Calculated properties

W<sub>4</sub>Al<sub>11</sub> (P-1)
functional: r²SCAN
remark: metallic, and in good metals electrons carry most of the heat
ratio of bulk to shear moduli (K/G): 1.73
longitudinal speed of sound: 5.87 km/s
S-wave velocity V<sub>S</sub>: 3.35 km/s
mean sound velocity v<sub>m</sub>: 3.73 km/s
Debye temperature θ<sub>D</sub>: 443 K
amorphous limit of the lattice thermal conductivity: 1.1 W m⁻¹ K⁻¹